Calculated properties

Formula, Symmetry, Functional, Formation energy [eV/atom]
ZnPbTeO6, P312, GGA-PBEsol, -1.1